ordered Al₀.₂₅Ga₀.₇₅Sb (space group #215) by LAK => mixing enthalpy with respect to F-43m GaSb and F-43m AlSb 1.935 meV/atom